DFT results

Mg2HgC3N6 (C2/m) / DFT (PBEsol) (remark: doubtful) / conduction-band effective mass: 1.08 mₑ